DFT results

Formula; Symmetry; System; Functional; Remark; Result
tetragonal O3SrTi; -; Mg-on-Ti substitution, charge -1, spin 1/2, about C1 symmetry, nucleus: Sr with 12 O at 2.61 to 2.92 Å, 2.61 Å from the atom with the most spin; r²SCAN on HSE06 geometries; "this charge is never the stable one; some of the distortion may be the host's own; the isotropic part lacks core polarization"; "isotropic ⁸⁷Sr hyperfine coupling a 4.82 MHz; axial ⁸⁷Sr hyperfine coupling b (A∥ = a + 2b) -0.29 MHz"
bare Mo(110); -; thiophene adsorbed, 1.12 nm² cell, gas at 10 Pa; transition-state theory on optB88-vdW//r²SCAN+rVV10; not checked against measurements; log10 of the equilibrium fractional coverage by the intact molecule, ignoring reactions (250 °C) 0.0
ordered Sc0.125Al0.875N; Cm; Ba-on-Sc substitution, ordered phase of the alloy; DD-RSH-CAM; this method missed its lab check on levels; emission width at 300 K (electron capture at charge 0) 0.63 eV
gaseous CuCp; -; name: (cyclopentadienyl)copper; CCSD(T)//ωB97X-D3(BJ); "not checked against measurements; a structure keeps a stray imaginary mode"; "adiabatic electron affinity 0.78 eV; anion vertical detachment energy 1.19 eV"
the hcp Ti(0001) / CsCl-type RuAl(110) junction; -; listed from the bottom up, matched at 10:6 surface cells, strained by up to 0.8%, each crystal's close-packed rows turned from the last one's by 19°; LAK + Landauer transport; "the same calculation in r2SCAN missed its lab check on sharp joins of pure metals; an idealized interface; may not be converged"; "specific resistance 4.12 fΩ m²; mean electron reflection probability (incident from the lower Ti) 70.8 %; mean electron reflection probability (incident from the upper RuAl) 86.1 %; Landauer conductance per area 0.1902 ×10¹⁵ S/m²"
hydroxylated monoclinic HfO2(-111) slab carrying 2.3 bridging and 2.3 terminal OH groups per square nanometer; -; "band of the bend of CH bonded to two C (mixed with the C-C stretch of CH bonded to two C; the 5th highest in wavenumber of 9 such; one mode per cell) at the reacting site after the step OH* + aniline → NHPh* + H2O, supercell cross-section 1.3 nm²"; rev-vdW-DF2; "such values missed their lab check in r2SCAN+rVV10; the product may have lower forms"; harmonic wavenumber 1067 cm-1
a-InGaZnO4 (low density, 4.75 g/cc); -; O atom (bonded to 1 In and 2 Zn at 1.86 to 2.05 Å), quenched, defect-free, sample ID 1; r²SCAN with semicore states; "such values missed their lab check; a learned potential made the glass"; quadrupole coupling C_Q of ¹⁷O 4.20 MHz
amorphous 2:2:1 indium-gallium-zinc oxide; -; "O atom (bonded to 2 In, 1 Ga and 1 Zn; to 1 In, 1 Ga and 2 Zn without the defect; 3.31 Å from the defect) at interstitial H (charge -1; as a hydroxyl; nearest metals Zn at 2.5 Å, In at 2.6 Å, In at 2.6 Å, Zn at 2.9 Å and Ga at 3.0 Å)"; r²SCAN; "such values missed their lab check; a learned potential made the glass; metals trap two of the electrons, and in HSE06 such forms are almost never as stable as charge +1; includes a lasting rearrangement of the glass"; "quadrupole coupling C_Q of ¹⁷O -3.07 MHz; field-gradient asymmetry η 0.89"
initially unpassivated aluminum (110) surface with oxygen adsorbed to an areal density of 4.4 atoms/nm²; -; reaction O(g) → O(surface), 0.90 nm^2 surface supercell; RPBE//r²SCAN+rVV10; "r2SCAN+rVV10 missed its lab check; a rebuilt layer, which a real surface needn't reach"; mean reaction energy (from zero up to this coverage) -6.84 eV
Si(OH)2F–OSi(OH)3 + H2O (aqueous Si–O cleavage assisted by H3PO4, SiO2 cluster model); -; 3 added explicit waters, c(etchant) = 1 mol/L, associative path instead of the lowest path located; r²SCAN-D4/SMD//B3LYP-D4; this method missed its lab check; Gibbs energy barrier at 25 °C (largest rise from the reactants or any minimum reached first) 46.1 kJ/mol
the reaction Al(C2H5)(Cp)* → Al(Cp)* + C2H5* on Al-terminated Al3Ta(110); -; -; rev-vdW-DF2; "this method missed its lab check; no saddle was found on the path"; energy of the proposed path's top above the adsorbed reactant 0.20 eV
amorphous Ga2O3; -; "Ga atom (neighbours O at 1.84, 1.87, 1.87 and 1.89 Å; nearest metal Ga at 3.09 Å; 4.93 Å from the defect) at an O vacancy holding one H (charge 0; as H on metal; the missing O was bonded to 3 Ga; nearest metals Ga at 1.9 Å, Ga at 2.0 Å, Ga at 3.0 Å, Ga at 3.0 Å and Ga at 3.0 Å)"; HSE06 on r²SCAN geometries; "a learned potential made the glass; this form is never the stable one in HSE06"; "net s spin on the atom (in its PAW sphere) 0.008 electrons; net p spin on the atom (in its PAW sphere) 0.005 electrons; net d spin on the atom (in its PAW sphere) 0.001 electrons"
tin interstitial in amorphous Al2O3; -; in the +3 charge state, mean over the most stable site of each cell; r²SCAN; a learned potential made the glass; "Bader charge of Sn 1.94 e; net spin moment 1 μB"
bare (0001) surface of α-Al2O3; -; etch step CH3F(g) → CH3 (on 1 O) + F (on 1 Al) (CH3F breaking its C-F bond), 1.37 nm^2 surface supercell; transition-state theory on r²SCAN+rVV10; not checked against measurements; "log10 of the rate of crossing the barrier in s⁻¹ (from the gas at 1 Torr, per free site, 250 °C) 0.6; log10 of the rate of crossing the barrier in s⁻¹ (from the gas at 1 Torr, per free site, 600 °C) 1.4; log10 of the rate constant of crossing the barrier in s⁻¹ (from the adsorbed state, 25 °C) -6.2; log10 of the rate constant of crossing the barrier in s⁻¹ (from the adsorbed state, 250 °C) 1.9; log10 of the rate constant of crossing the barrier in s⁻¹ (from the adsorbed state, 600 °C) 6.3"
Ir(C2H4)2* → Ir(C2H4)* + C2H4* on Al/Ir-terminated IrAl(110); -; -; r²SCAN+rVV10//rev-vdW-DF2; the same calculation in rev-vdW-DF2 missed its lab check; activation barrier from the adsorbed reactant 0.76 eV
MoF6 + H2O2 → Mo(OOH)F5 + HF (gas-phase protonolysis); -; -; CCSD(T)//ωB97X-D3(BJ); "the same calculation in ωB97M-V missed its lab check on activation energies; its basis overbinds saddles with such heavy atoms, so the barrier is probably too low"; activation enthalpy at 298 K (from separated reactants, singlet path) 50.7 kJ/mol
Ag + Hg system (two neutral atoms in free space); -; lowest state identified, spin-unrestricted SCF; scalar-relativistic r²SCAN; -; "net number of unpaired spins (1 Å apart) 3; net number of unpaired spins (1.1 Å apart) 3; net number of unpaired spins (1.2 Å apart) 3; net number of unpaired spins (1.3 Å apart) 1; net number of unpaired spins (1.4 Å apart) 1; net number of unpaired spins (1.5 Å apart) 1"
F on O's site in amorphous Ga-Zn oxide (Ga:Zn = 1:2); -; at an O site originally bonded to Ga at 1.89 Å, Zn at 1.96 Å, Zn at 2.01 Å, Zn at 2.02 Å; HISS; "a learned potential made the glass; not checked against measurements; one site in one model"; "reaction energy of filling the O vacancy (negative if favourable) (from ½F2, charge 0 when empty and +1 when filled, Fermi level at the conduction band minimum) -4.27 eV; reaction energy of filling the O vacancy (negative if favourable) (from ½F2, charge +2 when empty and +1 when filled, Fermi level at the conduction band minimum) -5.45 eV"
NH2 adsorbed on Si(111), with one CH3 on each top Si atom; -; coverage 0.87 per nm², intact; rev-vdW-DF2//r²SCAN+rVV10; "not checked against measurements; at best metastable, as a reacted form is lower in r2SCAN+rVV10; a bond of the surface opens"; adsorption energy (negative if bound) -0.38 eV
bromine ad-atom on a single freestanding sheet of 2H-phase WS2; -; -; HSE; not checked against measurements; formation energy when neutral (from solid Br) 0.81 eV
SiO2 (amorphous, 4.1 surface OH per nm²); -; "C atom (in C2H4; bonded to 2 H and C, and to O of the surface) of reacted C2H4 (inserted into a surface Si-O bond), adsorption density 0.69 nm⁻²"; PBEsol ΔSCF on r²SCAN+rVV10 geometries; "not checked against measurements; one small patch, and a learned potential made the glass; the surface is metastable, as it has a lower form; other products may be lower"; core-level C 1s binding-energy shift (relative to C bonded to 2 H and C in gaseous C2H4) 1.47 eV
dissociative ionization of gaseous WOF into WO + F⁺ + 2 e⁻ by electron impact; -; -; B2GP-PLYP-D3(BJ)//ωB97X-D3(BJ); "not checked against measurements; a ground state's spin is unsure"; thermochemical threshold energy at 0 K 23.17 eV
the gas-phase reaction MoCpMe(CO)3 + NH3 → MoCp(NH2)(CO)3 + CH4; -; -; ωB97M(2)//PBE0-D3(BJ); not checked against measurements; reaction enthalpy at 298 K -3.5 kJ/mol
aqueous [Cd(NH2OH)(H2O)5]²⁺; -; "octahedral, singlet, ligand bound by 1 amine N, protonated at O on N; ligand, in any protonation state: hydroxylamine"; B3LYP-D4/C-PCM with 12 explicit outer waters; -; "mean bond length from Cd to the ligand's amine N 2.355 Å; mean bond length from Cd to water 2.368 Å; number of hydrogen bonds donated to the outer waters 11; number of hydrogen bonds accepted from the outer waters 4"